compound	space group	system	method	result
PtCs$_{2}$	P6$_{3}$/mmc	spin-unpolarized	r2SCAN	volume 38.0 Å³ per atom
IrPS	P2$_{1}$3	-	PBE	net moment 0.00 μB per atom
TiIrBe2	Fm-3m	-	PBE	density 9.36 g/cm³; energy above competing phases -8 meV/atom; cohesive energy 5.57 eV/atom; states at Fermi level 0.33 per eV per atom
Tl$_{2}$C$_{2}$O$_{5}$	C2	-	HSE06	calculated band gap 4.45 eV
AlPS	Pnma	-	r2SCAN	energy of formation -0.76 eV per atom
Au$_{2}$BaSe$_{2}$	P4$_{1}$2$_{1}$2	-	r2SCAN+rVV10	energy of formation -0.97 eV per atom
CaBa$_{2}$PoO$_{6}$	C2/m	-	r2SCANh	energy of formation -2.38 eV per atom
CrFe$_{3}$O$_{6}$	Pna2$_{1}$	-	r2SCAN+U	density 4.97 g/cm³; energy above competing phases 27 meV/atom
RuCoMgSb	F$\bar{4}$3m	-	r2SCAN	largest atomic moment 1.15 μB; magnetisation 0.00 T; size of the spin polarisation at Fermi level 0.0 %; lead of parallel spins over the best other order -74 meV per magnetic atom
CdTiB	P6$_{3}$/mmc	-	r2SCAN	density 6.73 g/cm³; energy above competing phases 3 meV/atom; cohesive energy 4.57 eV/atom; states at Fermi level 0.35 per eV per atom
VNa$_{3}$O$_{4}$	Pmn2$_{1}$	-	r2SCAN	mean binding energy of Li in the voids 0.45 eV per atom; swelling on filling with Li -8.3 %; mean voltage on filling with Li 0.45 V; Li atoms taken up per formula unit 1; energy above rivals once filled with Li 27 meV per atom
Ta$_{2}$BSe$_{2}$	P$\bar{3}$m1	-	r2SCAN+rVV10	exfoliation energy 24.2 meV/Å²